Simulation summary

At the DFT (PBE) level, a freestanding sheet of ordered TiS1.5Se0.5 shows a DOS within ~0.2 eV of E_F of 0.176 states/eV per atom. According to DFT (PBEsol), Cd2WGeO6 in R3 has a V/N of 13.4 Å3/atom. At the DFT (PBEsol) level, RuCoNi in I4mm shows a unit cell dimension a of 2.552 Å, a cell length c of 10.46 Å, a density ρ of 10.66 g/cm³ and an average nearest-neighbor distance of 2.477 Å. According to revPBE, KLaHf2S6 in P4/mmm (remark: doubtful: the cell is unstable against strain in DFT) has a bulk modulus K of 72 GPa.